compound	space group	case	method	remark	result
AuSn2	R-3m	+0.75% shear strain between [11-20] and [0001]	PBEsol	-	minimum optical phonon frequency ω_min at the Γ point (imaginary modes negative) 99.08 cm^-1
monoclinic CuAl₃	#12	-	PET-MAD-S 1.6 (machine-learned potential)	-	enthalpy of formation -0.06 eV atom⁻¹
monoclinic LiIBr₂	#12	-	PBEsol	-	average volume per atom 30.3 Å3/atom
CaMgSi2Al	I-4m2	-	r2SCAN	-	ρ 2.462 g/cm³; mean nearest-neighbour (NN) spacing 2.672 angstrom; lattice parameter a 4.235 angstrom; average Si-site bond length (5 nearest neighbors) 2.589 angstrom
tetragonal TaHfW₄Mo₂	#115	-	PBEsol	-	enthalpy of formation -0.07 eV atom⁻¹
rhombohedral SrCaO₂	#166	-3% biaxial strain parallel to (112̄0)	PET-OMat-S (machine-learned potential)	-	strain energy per atom 18.61 meV/atom; mean in-plane stress σ∥ (positive = tensile) -6.481 GPa
orthorhombic ZnGe₃O₄	#25	-	r2SCAN	-	hole effective mass mh* harmonically averaged over directions 0.661 mₑ
hexagonal RbLaO₂	#194	-	LDA	doubtful: it includes the strain energy of another functional's geometry	enthalpy of formation -2.93 eV atom⁻¹
orthorhombic RhPt₅	#65	-	r2SCAN	-	longest center-to-vertex distance in the Pt coordination polyhedron 2.799 angstrom
Cs3FI2	P-3m1	on the lattice of Cs3FBr2	DD-r2SCANH	-	computed energy gap 6.54 eV
tetragonal Ga₃PAs₂	#139	-	LDA	-	DOS within ~0.2 eV of EF 0.510 states/eV per atom
orthorhombic Ta₂O₅	#65	P = 3 GPa	PBEsol	without LO-TO splitting	highest Γ-point phonon frequency 877 cm^-1
Nb10FeCo	I4/mmm	-	PET-OMat-S (machine-learned potential)	-	enthalpy of formation 0.01 eV atom⁻¹
monoclinic Al₂AsPSe₈	#5	-	LDA	doubtful: the gap is so narrow that the bands may be inverted	me* 0.41 mₑ
trigonal Co₂AlSi₂	#164	-	MACE-MPA-0 (machine-learned potential)	-	enthalpy of formation -0.54 eV atom⁻¹
tetragonal TiNi₄	#87	-	HSE06	-	computed energy gap 0.00 eV
orthorhombic TaAl₅	#38	-	PET-OMAD-S (machine-learned potential)	-	enthalpy of formation -0.10 eV atom⁻¹
monoclinic Sr₃N₂	#12	-	HSEsol	-	average volume per atom 20.5 Å3/atom
cubic BaIn₂	#227	-	MS-PBEl	-	average volume per atom 31.3 Å3/atom
monoclinic In₂Ga₃As₄P	#8	-	r2SCAN	-	ρ 5.244 g/cm³; mean nearest-neighbour (NN) spacing 2.464 angstrom; lattice parameter a 21.30 angstrom; cell length b 4.087 angstrom; cell parameter along the c axis 5.816 angstrom; ∠(a, c) of the conventional cell 105.7 °
rhombohedral Al₇N₃Sb₄	#146	at the lattice parameters of Ga₇N₃Sb₄	r2SCAN	-	minimum optical phonon frequency ω_min at the Γ point (imaginary modes negative) 86.19 cm^-1
rhombohedral AsAt₃	#148	P = 1.5 GPa	LDA	-	average volume per atom 35.4 Å3/atom
trigonal ScInW₂O₈	#164	P = 8 GPa	r2SCAN	-	computed energy gap 2.30 eV
rhombohedral V₂GaC	#160	-	PET-OMat-S (machine-learned potential)	-	c44 131.8 GPa; νH 0.208; longitudinal sound velocity vl (polycrystalline) 7.088 km s⁻¹; shear sound speed (polycrystalline) 4.305 km s⁻¹; elastic-constant Debye temperature TD 618.5 K
LuCoH6	R-3m	+1.5% biaxial strain in the (0001) plane	PBEsol	-	strain energy per atom 2.052 meV/atom; mean in-plane stress σ∥ (positive = tensile) 3.194 GPa
Ca10CuAg	I4/mmm	-	BEEF-vdW	-	average volume per atom 36.9 Å3/atom
trigonal SnSiGe₂	#156	-	r2SCAN+SOC	-	DOS within ~0.2 eV of EF 0.046 states/eV per atom
trigonal RbInSnBr₆	#149	-	LDA	doubtful	hole effective mass mh* harmonically averaged over directions 5.586 mₑ
rhombohedral Co₂NiAl₂	#160	-	PBEsol+SOC	-	DOS within ~0.2 eV of EF 0.996 states/eV per atom; maximum atom-resolved spin moment 1.050 μ_B; largest orbital moment magnitude on any atom 0.055 μ_B
trigonal KInMoWO₈	#156	-	PET-OMat-S (machine-learned potential)	-	arithmetic mean of the Voigt and Reuss shear moduli 17.22 GPa; isotropic Young's modulus in the Voigt–Reuss–Hill (VRH) scheme 43.54 GPa; frequency of the highest optical mode at Γ in the computed cell 947.9 cm^-1; mixing enthalpy with respect to P3̄m1 KInMo₂O₈ and P3̄m1 KInW₂O₈ 0.570 meV/atom; νH 0.264; longitudinal sound velocity vl (polycrystalline) 3.615 km s⁻¹
Co3InN	Pm-3m	-	PBEsol	-	enthalpy of formation -0.13 eV atom⁻¹
tetragonal K₂ClBr	#123	-	PBEsol	without LO-TO splitting	highest Γ-point phonon frequency 142 cm^-1